Simulation summary

## an O vacancy near the interface of monoclinic HfO2(001) on amorphous SiO2, 0.7 Å into the monoclinic HfO2 from interface 1, at a site bonded to 2 Hf
DFT-HSE06 results
remark: one site in one model; this method missed its lab check
vertical level above the valence band of monoclinic HfO$_2$, charge +2 to +1: 5.27 eV
E$_{relax}$ after vertical transition (+2 → +1): 1.36 eV
vertical level above the valence band of monoclinic HfO$_2$, charge +1 to +2: 2.35 eV
E$_{relax}$ after vertical transition (+1 → +2): 1.57 eV
ΔQ (+2/+1): 5.8 amu^½ Å

## GaAs(110) (clean surface), surface Ga atom (bonded to 3 As, and to O of the adsorbate; 0.5 Å below the adsorbate-free surface's top heavy atom; one of 2 alike) beside reacted O3 (split into O2 (on As and Ga) and O (on Ga)), coverage = 0.74/nm2
r2SCAN+rVV10 results
remark: other products may be lower
shortest Ga-As bond distance: 2.47 Å
maximum Ga–As bond length: 2.58 Å
d(Ga–O_ads): 2.03 Å

## otherwise clean Si(001)-2×1, with its top layer of Ge, reaction CH(CH3)2* → H* + C3H6(g) (β-hydride elimination; the group's β H atom goes to a surface Ge atom that is two bonds from its site) at the two atoms of one dimer (Ge-CH(CH3)2 and Ge-H), calculated in a cell of 2.36 square nanometers
r2SCAN+rVV10 results
remark: a state with two lone dangling bonds may have a lower, spin-polarized form; its k-points omit Γ, so the gap may be too wide
vacuum-aligned highest occupied eigenvalue of the slab in the final state without any gas-phase product: -5.23 eV
energy of the slab's lowest unoccupied state relative to the vacuum level after reaction and removal of any gas-phase product: -4.43 eV

## Si-Si scission by HF$_2$⁻(aq) (Si model cluster: Si(SiH$_3$)$_2$(OH)-SiH$_3$), no further explicit waters, etchant at 1 mol/L, associative path
ωB97M-V/SMD//B3LYP-D4 results
remark: this method missed its lab check; with so few waters the separated reactants lie too high, so the etchant seems too reactive
ΔG$_{RC}$ relative to isolated reactants (T = 25 °C): 4.2 kJ/mol
relative Gibbs energy of TS1 (Si-F bond forming and H transfer, 25 °C, separated reactants taken as zero): 54.8 kJ/mol
relative Gibbs energy of the intermediate adduct (25 °C, separated reactants taken as zero): 18.8 kJ/mol
Gibbs free energy of TS2 (Si–Si cleavage with 2 H transfers) relative to the separated reactants at 25 °C: 60.2 kJ/mol
ΔG$_{PC}$ relative to isolated reactants (T = 25 °C): -113.2 kJ/mol